Computed values

r2SCAN meta-GGA gives ScHfIr6 (P4/mmm) a first-neighbor distance r(Ir–Ir) of 2.77 Å, a nearest-neighbour Sc–Ir distance of 2.77 Å and a nearest-neighbour Hf–Ir distance of 2.78 Å.